Computed values

1. V4Au3 (P6/mmm): r²SCAN (remark: doubtful: two programs disagree under PBEsol) mean distance to the nearest neighbour 2.460 Å, mean distance from V to its nearest neighbour 2.358 Å
2. TiTaS3Se (P3m1), at the lattice parameters of HfTaS3Se: DFT-LDA density of states within about 0.2 eV of the Fermi level 0.457 states/eV per atom
3. Pd2CuSn (I4/mmm), biaxially strained by -1.5% in the (010) plane: MACE-MPA-0 (machine-learned potential) energy relative to the unstrained cell 3.816 meV/atom, mean in-plane stress, positive in tension -2.535 GPa
4. MoPt2-type WPt2, P = 12 GPa: HISS (remark: without LO-TO splitting) top optical phonon 213 cm-1